Simulation summary

## [Au(C2H3N3)2(H2O)2]³⁺ in aqueous solution, square planar, singlet, ligand bound by 2 ring N, protonated at ring N ×2; ligand, in any protonation state: 1,2,4-triazole
ωB97M-V/SMD//B3LYP-D4 with no outer waters results
HOMO energy: -11.382 eV
LUMO energy (may be a diffuse state): -2.387 eV
continuum solvation energy: -1693.6 kJ/mol
dipole moment (about the center of mass): 6.21 D

## aqueous [Sr(HSO4)(H2O)7]⁺ ion, square antiprismatic, singlet, ligand bound by 1 sulfuryl O, protonated at sulfuryl O; ligand, in any protonation state: sulfate
ωB97M-V/SMD//B3LYP-D4 with no outer waters results
HOMO energy: -10.526 eV
LUMO energy (may be a diffuse state): 0.285 eV
continuum solvation energy: -484.5 kJ/mol
dipole moment (about the center of mass): 29.43 D

## aqueous [Ce(C6H8N3O2)(H2O)7]²⁺, tricapped trigonal prismatic, doublet, ligand bound by 1 amine N and 1 carboxyl O, protonated at ring N; ligand, in any protonation state: L-histidinate
ωB97M-V/SMD//B3LYP-D4 with no outer waters results
HOMO energy: -8.857 eV
LUMO energy (may be a diffuse state): 0.280 eV
continuum solvation energy: -963.6 kJ/mol
dipole moment (about the center of mass): 24.41 D

## [Fe(C2H4NO2)3](aq), distorted octahedral, sextet, ligand bound by 3 amine N and 3 carboxyl O; ligand, in any protonation state: glycinate
ωB97M-V/SMD//B3LYP-D4 with no outer waters results
HOMO energy: -9.846 eV
LUMO energy (may be a diffuse state): -0.972 eV
continuum solvation energy: -226.7 kJ/mol
dipole moment: 12.78 D

## [Au(SO4)(OH)]²⁻ in aqueous solution, linear, singlet, ligand bound by 1 sulfuryl O; ligand, in any protonation state: sulfate
ωB97M-V/SMD//B3LYP-D4 with no outer waters results
HOMO energy: -9.090 eV
LUMO energy (may be a diffuse state): 0.999 eV
continuum solvation energy: -845.8 kJ/mol
dipole moment (about the center of mass): 12.73 D

## aqueous [Sn(NH2OH)(OH)(H2O)2]⁺ ion, distorted seesaw, singlet, ligand bound by 1 O on N, protonated at amine N; ligand, in any protonation state: hydroxylamine
ωB97M-V/SMD//B3LYP-D4 with no outer waters results
HOMO energy: -9.563 eV
LUMO energy (may be a diffuse state): 0.590 eV
continuum solvation energy: -313.2 kJ/mol
dipole moment (about the center of mass): 6.54 D

## aqueous [NbOBr(OH)2(H2O)2], distorted octahedral, singlet
ωB97M-V/SMD//B3LYP-D4 with no outer waters results
HOMO energy: -9.890 eV
LUMO energy (may be a diffuse state): 0.433 eV
continuum solvation energy: -141.5 kJ/mol
dipole moment: 12.66 D

## aqueous [Ca(C5H7O2)(OH)(H2O)3], distorted octahedral, singlet, ligand bound by 2 carbonyl O; ligand, in any protonation state: acetylacetonate
ωB97M-V/SMD//B3LYP-D4 with no outer waters results
HOMO energy: -8.468 eV
LUMO energy (may be a diffuse state): 0.502 eV
continuum solvation energy: -180.9 kJ/mol
dipole moment: 11.35 D

## aqueous [Mg(C2H7O7P2)(H2O)4]⁺ ion, octahedral, singlet, ligand bound by 2 phosphoryl O, protonated at alcohol O and phosphoryl O ×3; ligand, in any protonation state: 1-hydroxyethane-1,1-diphosphonate
ωB97M-V/SMD//B3LYP-D4 with no outer waters results
HOMO energy: -10.214 eV
LUMO energy (may be a diffuse state): 0.420 eV
continuum solvation energy: -366.0 kJ/mol
dipole moment (about the center of mass): 17.67 D